Computed values

InSe3 [P1] by r²SCAN+rVV10 => distance of closest approach between atoms of different layers 3.47 angstrom
La3AgZn2 [P4/mmm], (100) surface, ending in half a plane of La over AgZn2 by r2SCAN meta-GGA => isotropic part of the surface stress tensor (positive for tension) 0.2 N/m
rhombohedral YCo [R-3m, #166] by r²SCAN+rVV10 => E_f -0.10 eV per atom
(2-1-14) trigonal CoTiWO6 surface [P-31c, #163], outermost layer half a layer of O, subsurface O, half a layer of O and CoTiW by r²SCAN+U => local magnetic moment of the topmost Co atoms 2.48 Bohr magnetons
(210) tetragonal Ba2Sr2Bi2O surface [I4/mmm, #139], outermost layer Ba2Sr2Bi2O, subsurface Ba2Sr2Bi2O, from the bulk band edges by r²SCAN+rVV10 => CBM depth below vacuum 2.48 eV
(100) tetragonal platinum(II) oxide surface [P42/mmc, #131], outermost layer half a layer of PtO2, subsurface Pt by r2SCAN meta-GGA => γ_surf 1.31 J m-2
orthorhombic Sr2Sn [Pnma, #62], Sb substitutional on Sn (SbSn) by r²SCAN with HSE06 band edges => (+/0) level relative to the valence band maximum 0.58 eV, (+/0) level's depth below the conduction band minimum 0.01 eV
In3GaO6 [Ia-3], Ga vacancy, in the growth that favours it most by r²SCAN with HSE06 band edges (remark: further charges may be stable) => formation energy with the Fermi level at midgap 6.08 eV